Computed values

- NiRh5Pt4 [P4/mmm]: DFT-r2SCAN stiffness coefficient c11 423 GPa, stiffness coefficient c12 160 GPa, stiffness coefficient c13 202 GPa, stiffness coefficient c33 338 GPa, stiffness coefficient c44 140 GPa, stiffness coefficient c66 96.5 GPa
- tetragonal Y8Si5As [I-4]: DFT-r2SCAN stiffness coefficient c11 153 GPa, stiffness coefficient c12 36.8 GPa, stiffness coefficient c13 33.8 GPa, stiffness coefficient c33 149 GPa, stiffness coefficient c44 36.4 GPa, stiffness coefficient c66 38.5 GPa
- triclinic C4H14F2N2O10P2U2 [P-1]: r2SCAN+rVV10 E_hull 126 meV per atom, cohesive energy per atom 4.84 eV per atom, mass density 3.77 g/cm³, ΔEf with SOC -1.441 eV per atom
- orthorhombic CaPdAl4 [Cmcm]: DFT-r2SCAN absolute value of the nuclear quadrupole coupling constant of palladium 41.2 MHz, position of the highest-frequency peak in the palladium NQR spectrum 12.0 MHz